DFT results

According to BEEF-vdW, N7NbTi3Zr3 (R3m) (remark: doubtful: it includes the strain energy of another functional's geometry) has a formation energy from the elements of -1.53 eV/atom.
According to MACE-MPA-0 (machine-learned potential), Nb3Co (Pm-3n) has a formation energy from the elements of -0.03 eV/atom.
At the PET-MAD-S 1.6 (machine-learned potential) level, La2S3 (C2/m) shows a formation energy from the elements of -2.43 eV/atom. In the lab, La2S3 (phase not stated) shows a formation enthalpy of -1221.7 kJ/mol (298 K).
At the DFT-LDA level, Cr2O8Sr3 (C2) (remark: doubtful: it includes the strain energy of another functional's geometry) shows a formation energy from the elements of -2.94 eV/atom.
According to HSE06 hybrid DFT, AuCa2Pt (P21/m) (remark: doubtful: it includes the strain energy of another functional's geometry) has a formation energy from the elements of -0.86 eV/atom.
According to OFR2, CdHgSe2Sn4Te4 (C2) (remark: doubtful: it includes the strain energy of another functional's geometry) has a formation energy from the elements of -0.28 eV/atom.
At the HSE06 hybrid DFT level, Fe4NiPd4 (I4/mmm) (remark: doubtful: it includes the strain energy of another functional's geometry) shows a formation energy from the elements of -0.22 eV/atom.
According to r2SCAN+D3(BJ), HfSe2 (R-3m) has a formation energy from the elements of -1.55 eV/atom.